DFT results

PW91 predicts that GaBP2 (#156) has a mean electron mass of 0.32 m_e. DFT-PBEsol predicts that ordered In0.5Al1.5O3 (#8) has a mean electron mass of 0.34 m_e. DFT-PBEsol gives Lu2TaNbO8 (Immm) (-1.2% uniaxial strain along [001]) (remark: doubtful) a mean electron mass of 0.93 m_e. PBE+D3(BJ) gives I-gold(I) bromide (+1.5% isotropic strain within the (001) plane) (remark: doubtful) a mean electron mass of 0.67 m_e. optB88-vdW predicts that cubic perovskite cesium tin chloride has a mean electron mass of 0.20 m_e. DFT (LDA) predicts that Ca2OF2 (Cmmm) has a mean electron mass of 0.60 m_e. GLLB-SC predicts that InGa5N6 (Cm) (+2% uniaxial strain along [001]) has a mean electron mass of 0.15 m_e. DFT-r2SCAN gives CsRbO (#216) (-1% isotropic strain within the (001) plane) a mean electron mass of 0.36 m_e. DFT-PBEsol predicts that AgAuO (#67) (uniaxial strain ∥ [100]: +1.6%) has a mean electron mass of 0.44 m_e. DFT-r2SCAN gives NaScSe2O6 (#62) ([010]–[100] shear strain: +6.75%) (remark: doubtful: the cells may differ in a second way, such as a distortion that only some of them made, so their differences needn't come from the stated change) a mean electron mass of 2.14 m_e. rSCAN gives HAlO2 (#62) (with the lattice vectors of HGaO2) a mean electron mass of 0.38 m_e. DFT-r2SCAN gives ordered Zr0.5Ti0.5O2 (#11) (remark: doubtful: the cell's symmetry or starting geometry may have kept it from a lower structure) a mean electron mass of 1.33 m_e. PBEsol+D3(BJ) gives ordered Ba0.5Sr0.5O (#166) (-1.5% isotropic strain within the (0001) plane) a mean electron mass of 0.50 m_e. DFT-PBEsol predicts that ordered ZnS0.5Se0.5 (#8) ([001]–[010] shear strain: +5.4%) has a mean electron mass of 0.13 m_e. DFT (LDA) gives SnZnSe2 (#187) (remark: doubtful) a mean electron mass of 0.37 m_e. DFT-PBE predicts that yttrium sesquichloride (#12) (+1.2% isotropic strain within the (001) plane) (remark: doubtful) has a mean electron mass of 1.61 m_e. PBEsol+U predicts that ordered GeHf0.5Ti0.5O3 (#123) has a mean electron mass of 0.25 m_e. rev-vdW-DF2 predicts that Pb2SnO3 (#11) has a mean electron mass of 0.32 m_e. RPBE gives trigonal lithium hexafluorozirconate (+1% isotropic strain within the (0001) plane) (remark: doubtful) a mean electron mass of 4.94 m_e. GLLB-SC predicts that a sheet of WMoSe4 (remark: doubtful) has a mean electron mass of 0.47 m_e. DFT-PBEsol predicts that lithium arsenide (#191) has a mean electron mass of 0.38 m_e. revPBE gives cubic BaZrO3 (Pm-3m) (+2.4% uniaxial strain along [111]) a mean electron mass of 0.51 m_e. LAK predicts that Pb6SSe2Te3 (#12) (remark: doubtful) has a mean electron mass of 0.17 m_e. DFT-PBE gives ordered Hf0.25Zr0.25Ti0.5O2 (#12) ((100) plane strained biaxially by +1%, remaining dimensions unchanged) (remark: doubtful) a mean electron mass of 0.98 m_e.